We ran PBEsol+SOC on the (101̄0) surface of Mg-Mn-Ni compound Mg₂MnNi₃ (space group P6₃/mmc, No. 194) (4.2 Å thick layer) and found that its surface energy γ is 1.74 J m-2. When a neutral Fe vacancy in CrFeCo2 (space group P4/mmm) (32-atom cell) is calculated with PBEsol (remark: doubtful), the density of states within about 0.4 eV of the Fermi energy is 1.139 states/eV per atom, the near-EF spin polarization is -33.04 %, the total spin moment ms of the cell is 7.695 Bohr magnetons and the maximum spin magnetic moment on a single atom is 2.029 Bohr magnetons. We ran HSE06 on a Ru₃Sc₃Ge₂Si(101̄0) slab (space group P6̄2m, No. 189) (6.0 Å thick layer) and found that its work function φ is 3.95 eV. When the (110) surface of V-Au compound V₈Au (space group I4/mmm, No. 139) (6.3 Å thick layer) is calculated with rev-vdW-DF2, the work function φ is 4.75 eV. When a nanosheet of ordered InSe₀.₇₅S₀.₂₅ (space group P2/m, No. 10) (2 monolayers) is calculated with vdW-DF2, the IP is 6.04 eV. When the Sr(Rb) defect (10-fold site) in ordered Rb₂S₀.₅Se₀.₅ (space group R3̄m, No. 166) (on 1 of 16 sublattice sites) is calculated with HSE06 (remark: doubtful: the k-mesh, or the interpolation on it, may be too coarse), the calculated widest gap in the density of states around EF is 2.047 eV. When the titanium manganese sulfide TiMn₂S₆ (space group P3̄m1, No. 164) is calculated with LDA, the density of states within about 0.4 eV of the Fermi energy is 0.426 states/eV per atom, the near-EF spin polarization is -30.91 % and the maximum spin magnetic moment on a single atom is 2.902 Bohr magnetons. When the magnesium nickel silicide Mg₂NiSi (space group P6₃/mmc, No. 194) is calculated with HSE12s, the density of states within about 0.4 eV of the Fermi energy is 0.256 states/eV per atom. When ordered In₀.₄Ga₀.₆P (space group C2, No. 5) is calculated with LDA, the calculated widest gap in the density of states around EF is 1.040 eV and the calculated energy separation between the highest filled and lowest empty states is 1.040 eV. In the lab, In0.4Ga0.6P (alloy, F-43m) shows an optical gap of 1.85 eV (continuous film 3-3.5 nm thick on GaP(111), ion-implanted and annealed, light absorption edge extrapolation). We ran r2SCAN+rVV10 on the (110) surface of Fe-Co-Ni compound Fe₂CoNi₄ (space group I4/mmm, No. 139) (8.7 Å thick layer) and found that its density of states within about 0.2 eV of the Fermi energy is 0.872 states/eV per atom, its near-EF spin polarization is -69.70 % and its maximum spin magnetic moment on a single atom is 3.245 Bohr magnetons. When the V(Al)× defect (site 1 of 2) in Ba-Al compound Ba₂Al₃ (space group P1̄, No. 2) (30-atom supercell) is calculated with HSE12s, the density of states within about 0.4 eV of the Fermi energy is 0.524 states/eV per atom. When the Ge(As) defect in ordered ScAs₀.₂₅Sb₀.₇₅ (space group Cmmm, No. 65) (on 1 of 4 sublattice sites) is calculated with PBEsol, the density of states within about 0.4 eV of the Fermi energy is 0.233 states/eV per atom. When the (010) surface of Nb2RhAu2 (space group Immm) (8.0 Å film) is calculated with r²SCAN, the surface energy γ is 2.17 J m-2. We ran TASK on the V(Sc)× defect (6-fold site) in scandium zinc oxide Sc₂ZnO₄ (space group R3m, No. 160) (28-atom supercell) and found that its total spin moment ms of the cell is 3.002 Bohr magnetons and its maximum spin magnetic moment on a single atom is 0.727 Bohr magnetons. When an ordered Ge₀.₂₅Si₀.₇₅(001) slab (space group Pmmn, No. 59) (hydrogen-terminated film, 5.5 Å thick) is calculated with HSE06 (remark: doubtful: the cell's symmetry or starting geometry may have kept it from a lower structure), the surface energy γ relative to the bulk crystal and gas-phase H₂ is 0.558 J m-2. We ran SOGGA on the barium gold bismuth antimonide BaAu₂BiSb (space group P4/nmm, No. 129) and found that its calculated energy band gap is 0.00 eV. When YAg8Al4 (space group C2/m) is calculated with GAM, the density of states within about 0.4 eV of the Fermi energy is 0.322 states/eV per atom. We ran PBEsol on the gold gallium antimonide Au₂Ga₂Sb (space group P6₃/mmc, No. 194) and found that its formation energy is -0.17 eV per atom. When the Si(Ge)× defect (site 6 of 8) in ordered Sn₀.₂₅Si₀.₂₅Ge₀.₅ (space group P1, No. 1) (32-atom simulation cell, with respect to the elemental phases) is calculated with LDA (remark: doubtful: it includes the strain energy of another functional's geometry), the defect formation energy is 0.12 eV. We ran PBEsol on the Mnᵢ× defect in MnAg₂GeTe₄ (space group I4̄2m, No. 121) (32-atom supercell) and found that its maximum host-atom displacement is 2.224 Å. When ZnCd₂S₂Te (space group Cm, No. 8) is calculated with MACE-MPA-0 (machine-learned potential), the volume is 27.5 A^3/atom. When a double perovskite ZrLa₂MgO₆(010) slab (5.8 Å thick layer) is calculated with r²SCAN, the IP is 5.35 eV. When the Ga(Pt) defect in CsHPtF₆ (space group C2, No. 5) (on 1 of 4 sublattice sites) is calculated with BLYP, the total spin moment ms of the cell is 1 Bohr magnetons and the maximum spin magnetic moment on a single atom is 0.198 Bohr magnetons. We ran PBEsol on the Cd(Sn) defect (site 2 of 3) in Mg-Pd-Sn compound Mg₄Pd₂Sn₅ (space group P2/m, No. 10) (on 1 of 15 sublattice sites) and found that its density of states within about 0.4 eV of the Fermi energy is 0.360 states/eV per atom.